Calculated properties

crystal, symmetry, case, functional, remark, result, expt.
Co₃Si (cobalt silicide), "Cmcm, #63", (110)-oriented surface, DFT-r2SCAN, -, WF 4.38 eV, -
Mg₂Ta₂Mo₃N₈ (magnesium tantalum molybdenum nitride), "Cmc2₁, #36", (010)-oriented surface, DFT-PBEsol, may be polar, γ_surf 2.59 J/m^2, -
NiGaSb, F-43m, "(110) surface, no spin", DFT-r2SCAN, -, WF 4.55 eV, -
Nb2MnFe2Si, Cmcm, -, DFT-r2SCAN, -, average formation energy E_f for a vacancy set 2.83 eV, -
W₂O₃(BO₃)₂, "R3̄c, #167", -, DFT-r2SCAN, -, magnetic moment 0.00 μB per atom, -
Li8Te3S, I4/mmm, -, DFT-HSE06, -, calculated energy gap 3.22 eV, -
Y₃IrTe₂ (yttrium iridium telluride), "P3̄m1, #164", -, DFT-r2SCAN, -, magnetic moment 0.00 μB per atom, -
HfSi, Cmcm, -, DFT-PBEsol, -, calculated density 10.32 g cm⁻³; N(E_F) 0.23 per eV per atom, "HfSi (FeB type, Pnma): density = 10.27 g/cm³"
Th₃NpO₈ (thorium neptunium oxide), "I4̄3m, #217", -, DFT-r2SCAN, the magnetic order is undecided, maximum local moment m_max 2.69 Bohr magnetons; μ_0M 0.20 T; min(E_non-FM) − E_FM 0.0 meV per magnetic atom, -
HfGeO₄, "I4₁/amd, #141", -, G0W0 with spin-orbit coupling, -, calculated energy gap 6.96 eV, -
Pt3InSn5, C2/c, -, DFT-r2SCAN, -, calculated density 10.66 g cm⁻³; energy relative to competing phases -4 meV per atom; cohesive energy per atom 4.46 eV per atom; N(E_F) 0.29 per eV per atom, -
Cr₄Nb₉S₁₆ (chromium niobium sulfide), "C2, #5", -, DFT-r2SCAN, the magnetic order is undecided, maximum local moment m_max 3.45 Bohr magnetons; μ_0M 0.00 T; min(E_non-FM) − E_FM -194 meV per magnetic atom, -